First-principles data

According to DFT (r2SCAN), one impact of a neutral 50 eV Ar atom on Si(111), with one CH3 on each top Si atom (incident along the normal, aimed at a point 0.1 Å from the highest Si atom, on a line that passes 0.96 Å from H 2.3 Å above the top and 0.99 Å from H 2.3 Å above the top, slab at 0 K, at the moment of the greatest force on the projectile) (remark: not checked against measurements; one trajectory, not a mean) has a PE vs. resting slab + distant projectile of 12.91 eV.
According to PBEsol on r2SCAN geometries, one impact of a neutral 25 eV Ar atom on β-Si3N4(0001) slab functionalized with 6.0 NH2 and 6.0 NH per square nanometre, onto which 5.3 HCl per square nanometre were added (incident along the normal, on a line that passes 1.56 Å from Cl 2.5 Å above the top and 0.60 Å from H 0.7 Å above the top, slab at 0 K, at the moment of the greatest force on the projectile) (remark: not checked against measurements; one trajectory, not a mean) has a PE vs. resting slab + distant projectile of 11.05 eV.